Sc3InO (space group Pm-3m) by DFT (PBEsol) -> minimum eigenvalue of the electron-phonon resistivity tensor ρe-ph at 300 K 26.28 μΩ·cm, maximum-to-minimum directional resistivity ratio 1.00, phonon-limited electrical resistivity at 77 K from the Ziman formula 2.44 μΩ·cm, relative temperature coefficient of the electron-phonon resistivity, d(ln ρ)/dT, at 300 K 0.402 % per K, τ_Drude(300 K) 15.3 fs, Drude plasma frequency ωp from PBEsol 3.49 eV
Pd5HgP (space group P4/mmm) by DFT (PBEsol) -> minimum eigenvalue of the electron-phonon resistivity tensor ρe-ph at 300 K 10.37 μΩ·cm, maximum-to-minimum directional resistivity ratio 1.03, phonon-limited electrical resistivity at 77 K from the Ziman formula 1.82 μΩ·cm, relative temperature coefficient of the electron-phonon resistivity, d(ln ρ)/dT, at 300 K 0.36 % per K, τ_Drude(300 K) 20.3 fs, Drude plasma frequency ωp from PBEsol 4.80 eV
Hf2TaTc2Ir (space group P4/mmm) by DFT (PBEsol) -> minimum eigenvalue of the electron-phonon resistivity tensor ρe-ph at 300 K 10.19 μΩ·cm, maximum-to-minimum directional resistivity ratio 1.24, phonon-limited electrical resistivity at 77 K from the Ziman formula 1.68 μΩ·cm, relative temperature coefficient of the electron-phonon resistivity, d(ln ρ)/dT, at 300 K 0.362 % per K, τ_Drude(300 K) 24.6 fs, Drude plasma frequency ωp from PBEsol 4.28 eV
Sc2AsSe (space group R-3m) by DFT (PBEsol) -> minimum eigenvalue of the electron-phonon resistivity tensor ρe-ph at 300 K 17.08 μΩ·cm, maximum-to-minimum directional resistivity ratio 1.18, phonon-limited electrical resistivity at 77 K from the Ziman formula 2.18 μΩ·cm, relative temperature coefficient of the electron-phonon resistivity, d(ln ρ)/dT, at 300 K 0.38 % per K, τ_Drude(300 K) 12.0 fs, Drude plasma frequency ωp from PBEsol 4.77 eV
ZrCu4Ag (space group F-43m) by DFT (PBEsol) -> minimum eigenvalue of the electron-phonon resistivity tensor ρe-ph at 300 K 31.80 μΩ·cm, maximum-to-minimum directional resistivity ratio 1.00, phonon-limited electrical resistivity at 77 K from the Ziman formula 5.00 μΩ·cm, relative temperature coefficient of the electron-phonon resistivity, d(ln ρ)/dT, at 300 K 0.36 % per K, τ_Drude(300 K) 9.3 fs, Drude plasma frequency ωp from PBEsol 4.06 eV
Pd5InSb (space group P4/mmm) by DFT (PBEsol) -> minimum eigenvalue of the electron-phonon resistivity tensor ρe-ph at 300 K 10.75 μΩ·cm, maximum-to-minimum directional resistivity ratio 1.40, phonon-limited electrical resistivity at 77 K from the Ziman formula 2.62 μΩ·cm, relative temperature coefficient of the electron-phonon resistivity, d(ln ρ)/dT, at 300 K 0.348 % per K, τ_Drude(300 K) 32.9 fs, Drude plasma frequency ωp from PBEsol 3.35 eV
WC-type molybdenum monophosphide by DFT (PBEsol) -> minimum eigenvalue of the electron-phonon resistivity tensor ρe-ph at 300 K 8.30 μΩ·cm, maximum-to-minimum directional resistivity ratio 1.39, phonon-limited electrical resistivity at 77 K from the Ziman formula 0.89 μΩ·cm, relative temperature coefficient of the electron-phonon resistivity, d(ln ρ)/dT, at 300 K 0.41 % per K, τ_Drude(300 K) 15.5 fs, Drude plasma frequency ωp from PBEsol 5.56 eV
TiWTc2 (space group Fm-3m) by DFT (PBEsol) -> minimum eigenvalue of the electron-phonon resistivity tensor ρe-ph at 300 K 7.33 μΩ·cm, maximum-to-minimum directional resistivity ratio 1.00, electrical resistivity of a square nanowire 8 nm wide at 300 K 27.3 μΩ·cm
TcRh4 (space group R-3m) by DFT (PBEsol) -> minimum eigenvalue of the electron-phonon resistivity tensor ρe-ph at 300 K 7.23 μΩ·cm, maximum-to-minimum directional resistivity ratio 2.38, phonon-limited electrical resistivity at 77 K from the Ziman formula 1.08 μΩ·cm, relative temperature coefficient of the electron-phonon resistivity, d(ln ρ)/dT, at 300 K 0.373 % per K, τ_Drude(300 K) 8.9 fs, Drude plasma frequency ωp from PBEsol 7.83 eV
CaRh2Ge2 (space group I4/mmm) by DFT (PBEsol) -> minimum eigenvalue of the electron-phonon resistivity tensor ρe-ph at 300 K 8.94 μΩ·cm, maximum-to-minimum directional resistivity ratio 1.98, phonon-limited electrical resistivity at 77 K from the Ziman formula 2.02 μΩ·cm, relative temperature coefficient of the electron-phonon resistivity, d(ln ρ)/dT, at 300 K 0.36 % per K, τ_Drude(300 K) 19.8 fs, Drude plasma frequency ωp from PBEsol 4.30 eV
BaAgSn3 (space group I4mm) by DFT (PBEsol) -> minimum eigenvalue of the electron-phonon resistivity tensor ρe-ph at 300 K 13.82 μΩ·cm, maximum-to-minimum directional resistivity ratio 6.65, phonon-limited electrical resistivity at 77 K from the Ziman formula 4.19 μΩ·cm, relative temperature coefficient of the electron-phonon resistivity, d(ln ρ)/dT, at 300 K 0.34 % per K, τ_Drude(300 K) 12.3 fs, Drude plasma frequency ωp from PBEsol 4.55 eV
Nb3N4 (space group Amm2) by DFT (PBEsol) -> minimum eigenvalue of the electron-phonon resistivity tensor ρe-ph at 300 K 40.74 μΩ·cm, maximum-to-minimum directional resistivity ratio 16.67, phonon-limited electrical resistivity at 77 K from the Ziman formula 4.04 μΩ·cm, relative temperature coefficient of the electron-phonon resistivity, d(ln ρ)/dT, at 300 K 0.461 % per K, τ_Drude(300 K) 9.3 fs, Drude plasma frequency ωp from PBEsol 2.95 eV
CaSnAs (space group P4/nmm) by DFT (PBEsol) -> minimum eigenvalue of the electron-phonon resistivity tensor ρe-ph at 300 K 19.95 μΩ·cm, maximum-to-minimum directional resistivity ratio 4.68, phonon-limited electrical resistivity at 77 K from the Ziman formula 5.43 μΩ·cm, relative temperature coefficient of the electron-phonon resistivity, d(ln ρ)/dT, at 300 K 0.35 % per K, τ_Drude(300 K) 9.7 fs, Drude plasma frequency ωp from PBEsol 4.32 eV
Sc3CoC4 (space group Immm) by DFT (PBEsol) -> minimum eigenvalue of the electron-phonon resistivity tensor ρe-ph at 300 K 25.08 μΩ·cm, maximum-to-minimum directional resistivity ratio 6.11, electrical resistivity of a square nanowire 8 nm wide at 300 K 33.3 μΩ·cm
MgNb2B6 (space group P6/mmm) by r2SCAN meta-GGA -> minimum eigenvalue of the electron-phonon resistivity tensor ρe-ph at 300 K 14.05 μΩ·cm, maximum-to-minimum directional resistivity ratio 3.09, phonon-limited resistivity at 77 K from the Ziman formula (r2SCAN) 1.31 μΩ·cm, temperature coefficient of resistivity (TCR) due to electron-phonon scattering at 300 K, calculated with r2SCAN 0.47 % per K, Drude mean free time of electrons at 300 K from the r2SCAN functional 9.8 fs, Drude plasma frequency calculated with r2SCAN 5.25 eV
NaTi2CO2 (space group P-3m1) by DFT (PBEsol) -> minimum eigenvalue of the electron-phonon resistivity tensor ρe-ph at 300 K 16.50 μΩ·cm, maximum-to-minimum directional resistivity ratio 63.67, phonon-limited electrical resistivity at 77 K from the Ziman formula 1.11 μΩ·cm, relative temperature coefficient of the electron-phonon resistivity, d(ln ρ)/dT, at 300 K 0.48 % per K, τ_Drude(300 K) 12.4 fs, Drude plasma frequency ωp from PBEsol 4.02 eV